Within PBE, the (100) surface of Sc3In2AlN6 (space group C2/m) (13.5 Å film) is found to have an electron affinity of 2.36 eV. Within PBEsol, ordered InP0.5Sb0.5 (11-20) (space group R3m, rhombohedral) (6.7 Å thick layer) is found to have a surface energy of 0.54 J/m2. Within PBE, As_Se in marcasite-type FeSe2 (space group Pnnm, orthorhombic) (1/16 substitution) is found to have a substitution energy of 0.36 eV. Within mBJ, Al4LaO12Y3 (space group Im-3m, cubic) is found to have a theoretical band gap of 4.16 eV. Within PBEsol, a sheet of PtO2 (space group P63mc) (1 layer) is found to have an electron affinity of 5.42 eV. AlInO3 (010) (space group Cc, monoclinic) (6.1 Å thick layer) was studied in PBEsol, where its electron affinity equals 4.42 eV. Within PBE+D3(BJ), ordered Hf0.4Zr0.6S2 (space group C2/m, monoclinic) (remark: doubtful: differences from other cells or methods may come from unequal k-meshes, smearings or other settings) is found to have a mean electron effective mass of 0.59 m_e. Within LDA, rutile GeO2 (100) (space group P42/mnm, tetragonal) (8.9 Å thick layer) is found to have an ionization energy of 8.54 eV. Within LDA, CoPd3Si8 (space group Pmmm, orthorhombic) is found to have a density of states within about 0.4 eV of the Fermi level of 0.267 states/eV per atom. Within r2SCAN, β1-NiZn (110) (5.7 Å thick layer) is found to have a surface energy of 1.84 J/m2. Neutral V_W in ordered W0.5Mo0.5N (space group P-6m2, hexagonal) (pure-element reservoirs, 36-atom supercell) was studied in r2SCAN (remark: doubtful), where its formation energy equals -1.91 eV. Within PBE, neutral V_O (site 2 of 2) in hexagonal BaO3Ti (30-atom host supercell) is found to have a mean outward shift of the defect site's first shell of neighbours of 0.137 Å and a largest shift of a host atom of 0.166 Å.